Computed values

| compound | system | functional | remark | average bond length for the stretching mode [Å] | axial component of the bond's Cartesian interatomic force constant [eV/Å²] | contribution of the assigned motion to the band [%] |
|---|---|---|---|---|---|---|
| a-SiO2 (4.1 OH/nm²) | band of the Si-O stretch of O bonded to Hf and Si (mixed with the symmetric Hf-O stretch of O bonded to Hf and Si; the higher in wavenumber of 2 such; one mode per cell) at the reacting site after the step O-H* + O-HfI3* → (O)2HfI2* + HI (earlier: HfI4 binds at O-H and loses I as HI), cell area 1.5 nm² | r²SCAN+rVV10 | one small patch, and a learned potential made the glass; the product may have lower forms | 1.619 | 23.7 | 51 |